| Formula | Symmetry | System | Functional | Remark | Computed band gap [eV] | measured |
|---|---|---|---|---|---|---|
| TlInN2 | Cm | - | r²SCAN | - | 0.0 | - |
| Co7Si4 | P-6m2 | treated as non-magnetic | GGA-PBE | - | 0.0 | - |
| InAlSb2 | P-4m2 | +1% [100] uniaxial strain | PBE0 | - | 1.9 | - |
| rosiaite-type calcium metaantimonate | - | under biaxial strain of +2.4% in the (10-10) plane | HSEsol | - | 4.4 | unstrained CaSb2O6 (layered structure, P-31m): band gap = 3.6 eV |
| GeSc2Se2Te2 | Imm2 | - | LAK | - | 0.4 | - |
| SnWO5 | Pm | - | GGA-PBEsol | - | 0.3 | - |
| SrSnTi2O6 | P4/mmm | - | HSE | - | 2.6 | - |
| paraelectric lithium metaniobate | - | at a pressure of 4.5 GPa | GLLB-SC | - | 5.1 | LiNbO3 (R3c) at ambient pressure: optical gap = 3.9 eV (single crystal) |
| KLaSn2O6 | P4/mmm | at a pressure of 10 GPa | HSE06@PBE | - | 3.5 | - |
| BaSrCd4Si4 | Cm | +2% biaxial strain in the (001) plane | GGA-PBEsol | - | 0.0 | - |
| Zn2Al3 | C2/m | under biaxial strain of +2% in the (100) plane | LAK | - | 0.0 | - |
| CdPTe3 | R-3 | - | HSE03 | - | 0.9 | - |
| Hf2NbO6 | P-3m1 | under biaxial strain of +3% in the (0001) plane | r²SCAN | - | 0.0 | - |
| titanium(IV) oxide (TiO2) | P3_121 | - | GFN1-xTB (tight binding) | - | 3.1 | TiO2 (phase not stated): band gap = 3.3 eV |
| SnSiO4 | P2 | - | HSE06@PBE | - | 4.0 | - |
| wurtzite CdSe | P63mc | - | HSE | - | 1.7 | band gap = 1.75 eV (n-type) |
| ZnInGaTe4 | C2 | under biaxial strain of -1.5% in the (001) plane | GGA-PBEsol | - | 0.8 | - |
| La2Y2N3F3 | Pm | - | GGA-PBEsol | - | 1.2 | - |
| SnGe3 | R3m | under biaxial strain of +1% in the (0001) plane, other dimensions fixed | vdW-DF-C09 | - | 0.0 | - |
| BaSrHf2O6 | P4/mmm | in the BaSrTi2O6 lattice | HSE | - | 5.4 | - |
| In2AlBN4 | Cm | - | HSE06@PBE | - | 1.7 | - |
| TaNb2C3 | R32 | +1.5% [0001] uniaxial strain | SCAN | - | 0.0 | - |
| wurtzite SiGe | - | - | WC | - | 0.3 | Si0.5Ge0.5 (alloy, amorphous): optical gap = 1.45 eV (film, hydrogenated a-Si,Ge:H, about 50 at.% Ge, glow discharge, Tauc plot) |
| SnSi5 | P21/m | -1% biaxial strain in the (001) plane | WC | doubtful: the gap is so narrow that the bands may be crossed or inverted | 0.0 | - |